r2SCAN gives MoAl₃ [Immm, No. 71] a magnetization M of 0.0 Bohr magnetons per atom.

r²SCAN+rVV10 predicts that Zr₂Ni₂InSb [P4̄m2, No. 115] has a heat of formation of -0.7 eV atom⁻¹.